First-principles data

When the ligand transfer O* + MoF6 → O-MoF5* + F*, which hands F to a top Ga atom (originally bonded to 3 O) on pristine β-Ga₂O₃(010) (A = 1.37 nm² per surface cell) is calculated with HSE06-D3(BJ)//r2SCAN+rVV10 (remark: not checked against measurements; a surface atom is also pulled from its site; the surface is metastable, as it has a lower form), the ΔE‡ relative to the adsorbed state is 0.77 eV.
When K diffusing interstitially in alpha-Al₂O₃ (path: the lowest for long-range travel within one plane, charge +1) is calculated with DFT-r2SCAN (remark: a rival form or path lies close; not checked against measurements), the lowest principal value of the migration dipole tensor, P_saddle − ⟨P_ground⟩ with the ground state averaged over its orientations (positive when it dilates the lattice) is -13.8 eV, the ΔP_2 (ΔP_1 ≤ ΔP_2 ≤ ΔP_3), principal values of the saddle-point elastic dipole minus the orientation-averaged ground-state dipole, positive = expansive is -5.3 eV and the largest principal value of the saddle-point elastic dipole tensor relative to the orientationally averaged ground-state dipole tensor (positive for lattice expansion) is 12.1 eV.
When the reaction RuCp(CO)2* → Ru(CO)2* + (Cp)* on Ru(0001) is calculated with harmonic transition-state theory on rev-vdW-DF2 (remark: this method missed its lab check on barriers; a much lower path may exist; DFT didn't follow the whole path), the lg(k_fwd/s⁻¹) at 200 °C is 1.7, the lg(k_fwd/s⁻¹) at 300 °C is 3.8, the lg(k_fwd/s⁻¹) at 400 °C is 5.3 and the log10 of the reverse rate constant in s⁻¹ at 300 °C, per site at unit coverages is 2.0.
When a free-standing [101̄0] nanowire (d = 0.46 nm) of hexagonal N1 Ta1 in P6̄m2, no. 187 (longitudinal transport at 300 K, one 8-atom Ta₄N₄ unit per period) is calculated with PBEsol on rescaled r2SCAN geometries (remark: not checked against measurements; partly reconstructed from the ideal cut; gapped, so only thermal carriers conduct and the value is very unsure), the conductance in the ballistic limit is 0.000 G₀, the Sharvin conductance per unit cross section G_Sh/A is 0.000 ×10¹⁵ S/m², the ballistic G/A as a fraction of the bulk value is 0.0002 and the (σ/τ)/(σ/τ)_bulk at equal constant τ is 0.000.
When Ru_Cu at the (111) extrinsic stacking fault in cubic Cu in Fm3̄m, no. 225 is calculated with DFT-r2SCAN (remark: not checked against measurements), the E_seg at the site nearest the fault plane, negative for binding is 0.034 eV and the segregation energy at the lowest-energy site near the fault (negative = bound) is 0.012 eV.
We ran ωB97X-D3(BJ) on gaseous AuBr2⁻ (singlet, anion of: gold dibromide) and found that its harmonic vibrational wavenumber (mode 1 of 4, in increasing order) is 70 cm^-1, its harmonic vibrational wavenumber (mode 2 of 4, in increasing order) is 70 cm^-1, its harmonic vibrational wavenumber (mode 3 of 4, in increasing order) is 205 cm^-1 and its harmonic vibrational wavenumber (mode 4 of 4, in increasing order) is 253 cm^-1.
When H/AlN(101̄0) (single adatom, bare surface) is calculated with rev-vdW-DF2 (remark: not checked against measurements), the adsorption energy referenced to the isolated gas-phase atom (negative if bound) is -2.560 eV.
We ran HSE06 ΔSCF on r2SCAN geometries on Mg on In's site next to Si on In's site in bixbyite In2O3 in Ia-3 (charge 0, on the In site with 6 O at 2.13 to 2.23 Å, atom: Si with 4 O at 1.66 to 1.70 Å, part of the defect) (remark: such values missed their lab check; the frozen core may make Si's shifts 10 to 20% too large) and found that its ΔE_B(Si 2p) relative to Si_In (q = +1) is -0.87 eV.
When dissociative electron attachment to gas-phase VO(OH) yielding V(OH)⁻ + O is calculated with CCSD(T)//ωB97X-D3(BJ) (remark: not checked against measurements; some of this molecule's thresholds have a large triples correction), the thermochemical threshold E_th(0 K) is 5.83 eV.
When the reaction MoCl5 → MoCl5* (between the inhibitors) at a full inhibitor layer of 1-hexyne (bound by BuCCH → C6H9* + ½ H2; 5.6 per nm²) on bare TiN(100) slab (slab cell with a surface area of 1.78 nm²) is calculated with rev-vdW-DF2//r2SCAN+rVV10 (remark: not checked against measurements; other bonds change too; the inhibitors move aside, over an unknown barrier), the reaction energy with the products still adsorbed, referenced to the separated reactants is -1.95 eV.
We ran ωB97M-V//PBE0-D3(BJ) on the gas-phase reaction BiPhCl2 → BiCl2 + Ph (remark: not checked against measurements) and found that its DH_298 (bond dissociation enthalpy) is 243.7 kJ mol⁻¹, its reaction Gibbs free energy at 298 K and 1 bar is 191 kJ mol⁻¹, its reaction Gibbs free energy at 500 K and 1 bar is 153 kJ mol⁻¹ and its reaction Gibbs free energy at 700 K and 1 bar is 116 kJ mol⁻¹.
We ran ωB97M-V//ωB97X-D3(BJ) on the gas-phase dissociative ionization e⁻ + SiEt4 → SiEt3⁺ + C2H5 + 2 e⁻ (remark: not checked against measurements) and found that its thermochemical threshold E_th(0 K) is 9.69 eV.